DFT results

Y$_3$IrAu$_2$Zn$_3$ in P$\bar{6}$2m by r2SCAN -> imaginary part of the interband dielectric function at 3 eV 10, imaginary part of the interband dielectric function at 5 eV 6.5
YRh$_2$Al$_{10}$ in Cmcm by r2SCAN -> imaginary part of the interband dielectric function at 0.5 eV 66, imaginary part of the interband dielectric function at 0.75 eV 55, imaginary part of the interband dielectric function at 1 eV 48, imaginary part of the interband dielectric function at 1.25 eV 43, imaginary part of the interband dielectric function at 1.5 eV 32, imaginary part of the interband dielectric function at 2 eV 34